{"formula": "Ba2Pt3O8", "sg": "C2/m, monoclinic", "xc": "r2SCAN", "bulk modulus B [GPa]": 116}
{"formula": "KMn2O4", "sg": "P-1, triclinic", "xc": "r²SCAN+U", "bulk modulus B [GPa]": 84}
{"formula": "(NH4)2C8O4F4", "sg": "C2/m, monoclinic", "xc": "r²SCAN+rVV10", "bulk modulus B [GPa]": 32}
{"formula": "Ca2Co3As4", "sg": "P-4m2, tetragonal", "xc": "r2SCAN", "bulk modulus B [GPa]": 90}
{"formula": "Sr2SnS5", "sg": "P2_12_12, orthorhombic", "xc": "r2SCAN", "bulk modulus B [GPa]": 47}
{"formula": "Mg6AgIn5", "sg": "Cmmm, orthorhombic", "xc": "r2SCAN", "bulk modulus B [GPa]": 51}
{"formula": "HfTiIr2Sb2", "sg": "Pm", "xc": "r2SCAN", "bulk modulus B [GPa]": 170}
{"formula": "Ba2Sn3O8", "sg": "C2/m, monoclinic", "xc": "r2SCAN", "bulk modulus B [GPa]": 106}
{"formula": "NbVMo6", "sg": "P4/mmm, tetragonal", "xc": "r2SCAN", "bulk modulus B [GPa]": 252}
{"formula": "Ba3MoO6", "sg": "C2/m", "xc": "r2SCAN", "bulk modulus B [GPa]": 99}
{"formula": "Cu2NiV3(PO4)6", "sg": "P1, triclinic", "xc": "r²SCAN+U", "bulk modulus B [GPa]": 133}
{"formula": "Ni7Si", "sg": "Fm-3m, cubic", "xc": "r2SCAN", "bulk modulus B [GPa]": 224}
{"formula": "CaY3Ir8", "sg": "R3m, rhombohedral", "xc": "r2SCAN", "bulk modulus B [GPa]": 205}
{"formula": "SrMgPd4Sb2", "sg": "R-3m", "xc": "r2SCAN", "bulk modulus B [GPa]": 78}
{"formula": "Sr4Rh7P6", "sg": "Im-3m", "xc": "r2SCAN", "bulk modulus B [GPa]": 96}
{"formula": "Ca2Nb2O7", "sg": "P-1", "xc": "r2SCAN", "bulk modulus B [GPa]": 85}
{"formula": "Hf3Cu4Zn2", "sg": "C2/m, monoclinic", "xc": "r2SCAN", "bulk modulus B [GPa]": 117}
{"formula": "TmPdGa2", "sg": "Cmcm", "xc": "r2SCAN", "bulk modulus B [GPa]": 112}
{"formula": "BaAg(SO4)2", "sg": "P-1, triclinic", "xc": "r2SCAN", "bulk modulus B [GPa]": 52}
{"formula": "Er2Ni21B6", "sg": "Fm-3m, cubic", "xc": "r2SCAN", "bulk modulus B [GPa]": 221}
{"formula": "C11H12ClO4P", "sg": "P-1, triclinic", "xc": "r²SCAN+rVV10", "bulk modulus B [GPa]": 13}
{"formula": "Rb2CuRhCl6", "sg": "Fm-3m", "xc": "r2SCAN", "bulk modulus B [GPa]": 44}
{"formula": "Sr3Ru2O7", "sg": "I4/mmm", "xc": "r2SCAN", "bulk modulus B [GPa]": 156}
{"formula": "Ba2SiO2S2", "sg": "P2_1/m, monoclinic", "xc": "r2SCAN", "bulk modulus B [GPa]": 44}